DFT results

| compound | theory | remark | energy of dissociation at 0 K [eV] |
|---|---|---|---|
| dissociation of gaseous RuOF4⁺ into RuOF3 and F⁺ | ωB97M-V//ωB97X-D3(BJ) | not checked against measurements | 7.98 |
| the gas-phase dissociation TiCpBr⁻ → TiBr⁻ + Cp | ωB97M-V//ωB97X-D3(BJ) | not checked against measurements; a ground state's spin is unsure | 3.93 |
| H loss from PH2⁺ to give PH⁺ in the gas phase | ωB97M-V//ωB97X-D3(BJ) | not checked against measurements | 3.59 |
| the gas-phase dissociation OsCp2⁺ → OsCp + Cp⁺ | ωB97M-V//ωB97X-D3(BJ) | not checked against measurements; a structure keeps a stray imaginary mode | 8.27 |
| gas-phase dissociation SnMe(NH2)2⁺ → SnMe(NH2)⁺ + NH2 | ωB97M-V//ωB97X-D3(BJ) | not checked against measurements | 3.33 |
| the gas-phase dissociation InPhCl2⁺ → InCl2 + Ph⁺ | ωB97M-V//ωB97X-D3(BJ) | not checked against measurements | 1.93 |
| gas-phase unimolecular decomposition of the BH(NH2) cation to the BH cation and neutral NH2 | ωB97M-V//ωB97X-D3(BJ) | not checked against measurements | 7.97 |
| gas-phase unimolecular decomposition of the AsH(NH2) cation to the AsH cation and neutral NH2 | ωB97M-V//ωB97X-D3(BJ) | not checked against measurements | 4.84 |
| gas-phase reaction SiH(SiH3)2⁻ → SiH3SiH + SiH3⁻ | ωB97M-V//ωB97X-D3(BJ) | not checked against measurements | 3.25 |
| gas-phase dissociation LaH(NHMe)2⁻ → LaH(NHMe) + NHMe⁻ | ωB97M-V//ωB97X-D3(BJ) | not checked against measurements | 3.71 |
| gas-phase dissociation Pd(allyl)(OH)⁻ → Pd(allyl)⁻ (rearranged) + OH | ωB97M-V//ωB97X-D3(BJ) | not checked against measurements | 3.47 |
| gas-phase dissociation Al(MeCp)Me⁻ (rearranged) → AlMe + MeCp⁻ | ωB97M-V//ωB97X-D3(BJ) | not checked against measurements | 1.33 |
| the gas-phase dissociation GeCl2(OEt)⁺ → GeCl2 + OEt⁺ (rearranged) | ωB97M-V//ωB97X-D3(BJ) | not checked against measurements | -0.04 |
| the gas-phase dissociation AlS⁺ → Al⁺ + S | ωB97M-V//ωB97X-D3(BJ) | not checked against measurements | 0.82 |
| Cl atom loss from gas-phase OsOCl2⁻ to give OsOCl⁻ | ωB97M-V//ωB97X-D3(BJ) | not checked against measurements; spin-contaminated | 3.86 |
| the gas-phase dissociation Ru(allyl)Cl(CO)2⁺ → Ru(allyl)(CO)2⁺ + Cl | ωB97M-V//ωB97X-D3(BJ) | not checked against measurements | 2.13 |